Computed values

α-quartz SiO2(0001) with 9.7 F per nm², recoil ejection of O from the surface, one trajectory with 12.62 eV imparted along the outward normal to O lying 1.87 Å below the uppermost atom and held to the surface by 2 O-Si bonds, 1.44 nm² surface cell at 0 K / r2SCAN molecular dynamics / force pulling the O atom back toward the surface at 69.94 fs 0.15 eV/Å / force pulling the O atom back toward the surface at 90.94 fs 0.04 eV/Å / force pulling the O atom back toward the surface at 114.94 fs 0.04 eV/Å